crystal, symmetry, case, functional, remark, result
"amorphous Si3N4 with 4.3 NH2 and 4.3 NH per nm², carrying the product of Ru(chd)(CO)3 → Ru(chd)(CO)2* + CO", -, "reaction Ru(chd)(CO)2* + H2 → Ru(chd)(CO)(H2)* + CO (with the co-reactant's H-H bond parted), 1.16 nm² cell", HSE06-D3(BJ)//r2SCAN+rVV10, not checked against measurements; a lower path may exist; its edge-sharing tetrahedra may be unusually reactive; one patch of a glass that a learned potential made; the slab has a lower form, activation barrier from the adsorbed state 1.80 eV; transition-state energy referenced to the reactants at infinite separation 1.62 eV
polar orthorhombic (Pca21) ZrO2 with Mg on 3.12% of the cation sites and compensating vacancies on 1.56% of the O sites, -, "(001) film at +1% biaxial strain, one quasi-random Zr31MgO63 cell, uniform polarization reversal through the tetragonal structure", LDA, the same calculation in r2SCAN+rVV10 missed its lab check; real films switch at far lower fields, "homogeneous-switching coercive field from the path's steepest slope, forward 8.3 MV/cm; intrinsic coercive field from the maximum slope of the switching path, backward 7.1 MV/cm"
zinc-blende GeSi, "F4̄3m, #216", "Ni at an interstitial site, ordered model, neutral", PBEsol (partly with r2SCAN force constants) + T-matrix and Boltzmann transport, "the same calculation in r2SCAN missed its lab check; the real, disordered material conducts heat much less well; rough, as an atom is too loosely held to be harmonic", "lattice thermal conductivity κL (300 K, 1e17 defects/cm³) 108 W/mK; lattice thermal conductivity κL (300 K, 1e18 defects/cm³) 103 W/mK; lattice heat conductivity for 1 × 10¹⁹ defects per cubic centimeter at room temperature 86.0 W/mK; phononic thermal conductivity at room temperature with 1 × 10²⁰ defects per cubic centimeter 48.1 W/mK; κL at room temperature with 1 × 10²¹ defects/cm³ 20.3 W/mK"
reaction NbO(NH₂)₃(g) → Nb(NH₂)₃(g) + O(g), -, -, ωB97M-V//ωB97X-D3(BJ), not checked against measurements; a structure keeps a stray imaginary mode, bond dissociation energy at 0 K 7.82 eV
Ag, Fm-3m, "jump of one solute Mo atom into a neighboring Ag vacancy, 2.9 Å jump with fractional vector 0, 0.5, 0.5", PBEsol, not checked against measurements; sensitive to the k-points; not relaxed in its magnetic state, migration barrier 0.92 eV
"H + SiCl(CH₃)₃ → HCl + Si(CH₃)₃ (abstraction, gas phase)", -, -, r2SCAN-D4//ωB97X-D3(BJ), the same calculation in ωB97M-V missed its lab check on activation energies, doublet TS enthalpy relative to isolated reactants (T = 298 K) 56.6 kJ mol⁻¹
amorphous 2:2:1 indium-gallium-zinc oxide, -, "O atom (bonded to 2 In and 1 Ga; 3.15 Å from the defect) at interstitial H (charge -1; as H on metal; nearest metals In at 1.9 Å, In at 1.9 Å, Zn at 3.0 Å, Ga at 3.3 Å and In at 3.4 Å)", r2SCAN, such values missed their lab check; a learned potential made the glass; usually not the lowest form at this charge, nuclear quadrupole coupling constant C_Q of ¹⁷O 2.75 MHz; electric field gradient asymmetry parameter 0.45
c-In₂O₃, -, "O self-interstitial, charge +1, spin 1/2, about C1 symmetry, nucleus: In with 5 O at 2.07 to 2.20 Å, 2.92 Å from the atom with the most spin", DD-PBE0 on HSE06 geometries, -, ¹¹⁵In nuclear quadrupole coupling constant -136 MHz; net spin within the atom's Voronoi cell 0.002 electrons
amorphous 5:1:6 indium-gallium-zinc oxide, -, "In atom (with a share of the trapped electrons; neighbours O at 2.20, 2.23 and 2.25 Å; nearest metal Zn at 2.72 Å; 1.54 Å from the defect) at an O vacancy (charge 0; the missing O was bonded to 3 In and 1 Zn; nearest metals In at 1.5 Å, Zn at 1.8 Å, In at 2.3 Å, In at 2.9 Å and Zn at 3.3 Å)", r2SCAN, "such values missed their lab check, which had only other elements; a learned potential made the glass; the sign means little, as η is near 1", ¹¹⁵In quadrupole coupling C_Q (eQV_zz/h) 216 MHz; electric field gradient asymmetry parameter 0.91
one Bi atom on free-standing monolayer 1T-SnS2 with one S vacancy in the upper face, -, -, RPBE on r2SCAN+rVV10 geometries, "not checked against measurements; may not be converged; from below, a trap on the path costs more to leave", "energy barrier for penetration through the sheet from above, measured from the landing site 2.04 eV; crossing barrier from the lower face to the upper face, with the landed adatom as initial state 2.14 eV"
am-InGaZnO₄, -, "O atom (bonded to 2 In, 1 Ga and 1 Zn; 2.85 Å from the defect) at interstitial H (charge +1; as a hydroxyl; nearest metals Zn at 2.2 Å, Ga at 2.4 Å, In at 2.7 Å, Ga at 2.8 Å and In at 2.9 Å)", r2SCAN, such values missed their lab check; a learned potential made the glass, nuclear quadrupole coupling constant C_Q of ¹⁷O -1.61 MHz; electric field gradient asymmetry parameter 0.87
Cu + Cu system (two neutral atoms in free space), -, "lowest electronic state found, head-on collision, by centre-of-mass energy", scalar-relativistic CCSD(T), "not checked against measurements; less sure, as one determinant describes the pair poorly", distance of closest approach at 30 eV 1.219 angstrom
LaScO₃ in its perovskite form, -, "(001) film at 0% biaxial strain, space group Pnma, pseudocubic axes a ≤ b", PBEsol, the same calculation in PBEsol on the r2SCAN+rVV10 structure missed its lab check, high-frequency dielectric constant along a 5.13; high-frequency relative permittivity ε∞ in the b direction 4.97; optical dielectric constant along the c axis 5.13
a-HfO₂ (6.7 OH/nm²), -, "methoxo(methyl)bis(methylcyclopentadienyl)hafnium adsorbed on a full inhibitor layer of (dimethylamino)trimethylsilane (bound by SiMe3(NMe2) + H* → SiC3H9* + C2H7N; 2.5 per nm²), 1.19 nm² cell", transition-state theory on ωB97M-V//r2SCAN+rVV10, not checked against measurements; one patch of a glass that a learned potential made; with estimated vibrations, Arrhenius activation energy for molecular desorption (250 °C) 0.91 eV; log10(k_des/s⁻¹) for molecular desorption at 150 °C 7.9; log10(k_des/s⁻¹) for molecular desorption at 250 °C 10.0; log10(k_des/s⁻¹) for molecular desorption at 350 °C 11.4
one Al atom on free-standing monolayer 1H-MoS2 with one S vacancy in the upper face, -, -, HSE06+rVV10 on r2SCAN+rVV10 geometries, not checked against measurements; assumes that the spin changes freely, "energy barrier for penetration through the sheet from above, measured from the landing site 4.04 eV; crossing barrier from the lower face to the upper face, with the landed adatom as initial state 3.36 eV"
Cu, Fm-3m, "free-standing 2.28 nm thick (110) film, 18 atomic layers", r2SCAN, -, "optimized spacing between layers 1 and 2, counted from the top surface 1.140 angstrom; optimized spacing between layers 2 and 3, counted from the top surface 1.318 angstrom; optimized spacing between layers 3 and 4, counted from the top surface 1.247 angstrom"
"SiH₃(NiPr₂) precursor or reactant on a dried a-SiO₂ film surface with strained, exposed Si and 1.4 free OH/nm²", -, "coverage 0.69 per nm², intact", HSE06-D3//r2SCAN+rVV10, "the same calculation in r2SCAN+rVV10 missed its lab check; one small patch, and a learned potential made the glass; the surface is metastable, as it has a lower form; at best metastable, as a reacted form is lower in r2SCAN+rVV10", E_ads (negative for stable adsorption) -1.53 eV
amorphous 1:3:2 indium-gallium-zinc oxide, -, "O atom (bonded to 2 Ga and 1 Zn; 2.87 Å from the defect) at an O vacancy (charge 0; the missing O was bonded to 1 Ga and 3 Zn; nearest metals Zn at 1.4 Å, Ga at 1.6 Å, Zn at 2.0 Å, Zn at 2.0 Å and Ga at 3.1 Å)", HSE06 on r2SCAN geometries, such values missed their lab check; a learned potential made the glass, nuclear quadrupole coupling constant C_Q of ¹⁷O 3.63 MHz
(dimethylamino)silane on clean Ni(111), -, "coverage 1.20 per nm², reacted: split into SiC2H8N (on Ni) and H (on Ni), 1 Si-H bond opened", r2SCAN+rVV10, -, shortest bond from adsorbate Si to surface Ni 2.18 angstrom; shortest bond from adsorbate N to surface Ni 2.08 angstrom; shortest bond from adsorbate H to surface Ni 1.58 angstrom
amorphous ternary oxide containing indium and gallium in a mole ratio of 1 to 5, -, "Ga atom (bonded to 6 O; 3.66 Å from the defect) at an O vacancy holding one H (charge -1; as H on metal; the missing O was bonded to 1 In and 3 Ga; nearest metals Ga at 1.5 Å, Ga at 2.1 Å, Ga at 2.1 Å, In at 2.3 Å and In at 3.5 Å)", LAK on r2SCAN geometries, "such values missed their lab check; a learned potential made the glass; metals trap two of the electrons, and in HSE06 such forms are almost never as stable as charge +1", nuclear quadrupole coupling constant C_Q of ⁷¹Ga -16.4 MHz
an O vacancy near the interface of Hf0.5Zr0.5O2/SiO2 on Si(001), -, "4.7 Å into the amorphous Hf0.5Zr0.5O2 from interface 3, the second interface of SiO2 with Hf0.5Zr0.5O2, at a site bonded to 2 Hf + 1 Zr, Fermi level at the VBM of Si, against O2 molecules", HSE06, one site in one model; includes a wider rearrangement of the stack; not converged with the cell's size; a lower structure may be missing; not checked against measurements, defect formation energy E_f for q = +2 4.37 eV
P substituting for one Si atom in the top layer of Si/Ti-terminated Ti₅Si₃(0001), -, -, RPBE on rescaled rev-vdW-DF2 geometries, the same calculation in rev-vdW-DF2 missed its lab check on pure metals, "P-on-Si defect formation energy E_f (chemical potentials: gas-phase PH₃ − 3/2 H₂ for P, elemental solid for Si) -1.31 eV; segregation energy relative to the equivalent site 5.1 Å below the surface (negative if this site is favored) -0.56 eV"
tetragonal (P42/nmc) Hf0.5Zr0.5O2 with La on 6.25% of the cation sites and compensating vacancies on 1.56% of the O sites, -, "clamped to the polar phase's (001) plane at -3% biaxial strain, in its own lowest orientation, one quasi-random Hf15Zr15La2O63 cell", r2SCAN+rVV10, "the tetragonal cell is distorted, and is tetragonal only on average", ECN of La 7.1; mean bond length around La 2.404 angstrom; ECN of Hf 6.4; mean bond length around Hf 2.111 angstrom; ECN of Zr 6.5; mean bond length around Zr 2.131 angstrom
gaseous PtI3, -, name: platinum triiodide, ωB97M-V//ωB97X-D3(BJ), not checked against measurements; a ground state's spin is unsure, first adiabatic ionization energy (cation relaxes to a rearranged structure) 8.67 eV
tungsten (110) surface with an ordered (2×1) oxygen adlayer in three-fold hollows at half-monolayer coverage, -, "butanethiol adsorbed, 1.13 nm² cell, gas at 10 Pa", transition-state theory on rev-vdW-DF2//r2SCAN+rVV10, not checked against measurements, "log10(equilibrium coverage) of the molecularly adsorbed species at 250 °C, as a fraction of sites and with reactions neglected -2.5"
monoclinic ZrO2, P21/c, "S on O's site, on the O site with 3 Zr neighbours at a mean 2.09 Å, net spin 1 μB at charge +5 and 0 μB at charge +4, in a metastable form at charge +4", HSE06, it has rearranged away from the named sites; one charge is never the lowest (negative U); an unsure charge correction; such values missed their lab check, "reorganization energy in charge state +5, from the optimized geometry of charge state +4 1.08 eV; electron–phonon coupling strength (Huang–Rhys factor) in charge state +5, from the geometry of charge state +4 26; effective phonon energy ħΩ in charge state +5, along the +5/+4 configuration coordinate 36 meV; reorganization energy in charge state +4, from the optimized geometry of charge state +5 1.20 eV; electron–phonon coupling strength (Huang–Rhys factor) in charge state +4, from the geometry of charge state +5 27; effective phonon energy ħΩ in charge state +4, along the +5/+4 configuration coordinate 40 meV"
free pair of neutral argon and rhodium atoms, -, "lowest electronic state found, relative to the separate atoms", scalar-relativistic ωB97M-V, not checked against measurements, interatomic potential energy U(r) at r = 0.6 Å 840.0 eV; interatomic potential energy U(r) at r = 0.7 Å 507.8 eV; interatomic potential energy U(r) at r = 0.8 Å 302.2 eV; interatomic potential energy U(r) at r = 0.9 Å 181.5 eV; interatomic potential energy U(r) at r = 1 Å 112.5 eV; interatomic potential energy U(r) at r = 1.1 Å 71.97 eV
rutile SnO₂, "P4₂/mnm, #136", "pair made of N at the O position and a missing O atom, in its lowest form at each charge", HSE06, the supercell may bias an open shell's anisotropy; not checked against measurements, "lowest principal value of the force dipole tensor at defect charge q = +2, Fermi level at the top of the valence band (positive when it dilates the crystal) -5.3 eV; intermediate principal value of the elastic dipole tensor (positive = expansive) for charge state +2, Fermi level at the VBM 10.6 eV; largest principal value of the elastic dipole tensor in charge state +2 with the Fermi level at the VBM (positive for lattice expansion) 13.3 eV"
"In/Ta co-substituted Pca2₁ HfO₂ (In on 6.25% of cation sites, Ta on 6.25% of cation sites)", -, "stress-free, one quasi-random Hf28In2Ta2O64 cell, uniform polarization reversal through the tetragonal structure", r2SCAN+rVV10, not checked against measurements, "ferroelectric switching barrier 81.6 meV per formula unit; energy of the switched state relative to the initial state, with the dopant sites unchanged -1.7 meV per formula unit; Psp (half the switching charge along c) 53.8 μC/cm2"
"GaN(0001), with NH2 on three in four of the top Ga atoms and NH3 on the rest, after replacing 1.0 NH2 per nm² by F", -, "reaction NH2(surface) + 1/2 F2(g) → F(surface) + 1/2 N2(g) + H2(g), 1.05 nm² cell", rev-vdW-DF2//r2SCAN+rVV10, not checked against measurements; the polar slab has an unscreened field, "cumulative average reaction energy up to this coverage, starting from zero -3.12 eV"
a-Al₂O₃ (7.2 OH/nm²), -, "full inhibitor layer of (dimethylamino)dimethyl(octyl)silane (bound by SiMe2(nOct)(NMe2) + H* → SiC10H23* + C2H7N), 1.11 nm² cell, 2.7 molecules per nm²", optB88-vdW//r2SCAN+rVV10, r2SCAN+rVV10 missed its lab check on layers' densities and losses; one patch of a glass that a learned potential made; the slab has a lower form, total reaction energy of the layer divided by its number of molecules -1.61 eV; ΔEr of re-attaching the weakest-held molecule -1.54 eV
aqueous cleavage of the Ge-Ge bond of GeH2(GeH3)-GeH3 (a cluster model of germanium) by HF with acetic acid, -, "3 further explicit waters, etchant at 1 mol/L, its parts already together, direct path with no adduct", PBE0-D3(BJ)/SMD//B3LYP-D4, this method missed its lab check; the change with temperature is unreliable; ωB97M-V's barriers for Ge and SiGe are far above those from measured etch rates, lg(k/s⁻¹) per bond from Eyring theory at 80 °C and c(preassociated etchant) = 1 mol/L -12.3